DFT results

With HSE06+SOC, we obtain for WMo₂Se₂S₄ (P3m1, trigonal) an intrinsic Seebeck coefficient along the c axis at 600 K of 1089 μV K⁻¹ and an intrinsic Seebeck coefficient along the c axis at 900 K of 660 μV K⁻¹.
Calculations on Na₄Ce₃TbS₈ (R3̄m, rhombohedral) with r2SCAN meta-GGA yield an avg. Bader vol. (Na) of 9.7 Å³, an avg. Bader vol. (Ce) of 20.2 Å³, an avg. Bader vol. (Tb) of 16.4 Å³ and an avg. Bader vol. (S) of 34.3 Å³.
With r2SCAN with HSE06 band edges, we obtain for a Ho dopant on a Sr site in Ba₃SrZn₂W₂O₁₂ (R3m, rhombohedral) (in the growth limit that most favours this defect) (remark: further charges may be stable) a midgap formation energy of 0.66 eV.
Calculations on the 193Ir Mössbauer spectrum of Ba2IrAu (P21/m) with r2SCAN meta-GGA yield an Ir Mössbauer ΔE_Q of 1.15 mm/s, a V_zz at the Ir nucleus of 7.42 ×10²¹ V/m² and an EFG asymmetry (Ir) of 0.15.
With r2SCAN meta-GGA, we obtain for the P–As complex (P_C–As_C) in C (carbon) (Fd3̄m, cubic) a pairing energy (As_C⁺ + P_C⁺ → (As_C–P_C)²⁺, > 0 is attractive) of -2.90 eV.
Calculations on the 193Ir Mössbauer spectrum of Ac₂IrHg (R3̄m, rhombohedral) with r2SCAN meta-GGA yield an Ir Mössbauer ΔE_Q of -1.28 mm/s, a V_zz at the Ir nucleus of -8.32 ×10²¹ V/m² and an EFG asymmetry (Ir) of 0.00.
With r2SCAN meta-GGA, we obtain for SrRhPtGe₂ (I4̄m2, tetragonal) a V_zz at the Pt nucleus of -1.04 ×10²¹ V/m² and an EFG asymmetry (Pt) of 0.00.
Calculations on the 193Ir Mössbauer spectrum of Y₃IrGa₃Si₂ (P6̄2m, hexagonal) with r2SCAN meta-GGA yield an Ir Mössbauer ΔE_Q of 1.10 mm/s, a V_zz at the Ir nucleus of 7.14 ×10²¹ V/m² and an EFG asymmetry (Ir) of 0.00.
With r2SCAN+U, we obtain for Mg₂FeIrO₆ (R3, rhombohedral) a V_zz at the Ir nucleus of 23.0 ×10²¹ V/m², an EFG asymmetry (Ir) of 0.08, a magnitude of e²qQ/h at the Ir site of 454 MHz and an Ir NQR frequency ν_NQR (highest line) of 227 MHz.
Calculations on hole carriers in MoTe₂ (molybdenum(IV) telluride) (P6̄m2, hexagonal) with HSE06+SOC yield a maximum power factor per unit relaxation time (PF/τ) at 300 K of 8.1 ×10¹⁰ W/(m K² s), a maximum power factor per unit relaxation time (PF/τ) at 600 K of 18 ×10¹⁰ W/(m K² s) and a maximum power factor per unit relaxation time (PF/τ) at 900 K of 32 ×10¹⁰ W/(m K² s).
Calculations on Y₃RhPt₂In₂Sn (Amm2, orthorhombic) with r2SCAN meta-GGA yield a V_zz at the Pt nucleus of 41.9 ×10²¹ V/m² and an EFG asymmetry (Pt) of 0.06.
With r2SCAN meta-GGA, we obtain for LuP₃O₉ (lutetium metaphosphate) (Cc, monoclinic) a single-axis rms displacement u_rms (Lu, 298 K) of 0.084 Å, a single-axis rms displacement u_rms (P, 298 K) of 0.087 Å and a single-axis rms displacement u_rms (O, 298 K) of 0.123 Å.